compound; symmetry; system; method; remark; result
trigonal ordered AlAs0.5Sb0.5; P3m1; (11-20) facet, 8.3 Å film; PBEsol; -; surface energy 0.6 J/m²
Mg4La2NiAu; Amm2; neutral La interstitial, 32-atom cell; PBEsol; -; density of states within about 0.4 eV of the Fermi level 0.660 states/eV per atom
TaS2H; R3m; I substituting for S (site 1 of 2), 1 in 14; HSE06+D3(BJ); doubtful: it includes the strain energy of another functional's geometry; substitution energy 2.4 eV
Mg4AuSn; R-3m; Ga substituting for Mg (10-fold site), 1 in 16; PBEsol; doubtful; substitution energy 0.1 eV
rhombohedral Co3PtCu3; R3m; (11-20) facet, 3.8 Å film; PBEsol; -; work function 4.8 eV
monoclinic Ta2CrS6; C2/m; neutral vacant S site (next to 1 Cr and 2 Ta), 36-atom cell, from the pure elements; HSE06; doubtful: it includes the strain energy of another functional's geometry; formation energy 2.4 eV
NiCu2Si; I-4m2; neutral Cu-on-Ni antisite, 32-atom cell; r2SCAN; -; density of states within about 0.4 eV of the Fermi level 0.380 states/eV per atom
body-centered cubic V; -; substitutional Pt atom, 6.25% Pt; r2SCAN; -; density of states within about 0.4 eV of the Fermi level 1.312 states/eV per atom
InAl3P3As; Cm; (010) surface, 4.0 Å film; PBEsol; -; surface energy 0.7 J/m²
orthorhombic LaHfCo10; Pmmm; neutral vacant Co site (site 2 of 5), 24-atom cell; r²SCAN+rVV10; -; "density of states within about 0.4 eV of the Fermi level 0.896 states/eV per atom; spin polarisation near the Fermi level -60.22 %; net spin moment of the cell 28.47 μB; largest spin moment on one atom 1.817 μB"
NbW2SSe5; Cm; -; PET-OMAD-S (machine-learned potential); doubtful: it includes the strain energy of another functional's geometry; formation energy -0.8 eV per atom
trigonal BaTiV2O8; P-3m1; Br atom occupying an O lattice site (1-fold site), 1 in 24; HSE06; -; "calculated widest gap near the Fermi level 2.148 eV; calculated gap between filled and empty levels 1.464 eV; net spin moment of the cell 1 μB; largest spin moment on one atom 0.859 μB"
gamma-TiAl; -; Ge atom occupying an Al lattice site, 1 in 16; r2SCAN; -; "lattice constant a 2.810 Å; lattice constant c 4.055 Å; mean distance from the doped site to its 12 nearest neighbours 2.821 Å; change in volume per atom -0.374 %"
orthorhombic TmMnO3; Pnma; -; HSE06; -; magnetic moment 1.2 μB per atom
triclinic PtNiS4; P-1; -; PBEsol+DMFT; -; "largest lasting moment of a d shell in the paramagnet 0.102 μB; largest instantaneous moment of a d shell 1.119 μB; mass enhancement of the quasiparticles 1.121"
TiAgAl2; P4/mmm; neutral Ti-on-Al antisite, 32-atom cell; HSEsol; -; density of states within about 0.4 eV of the Fermi level 0.385 states/eV per atom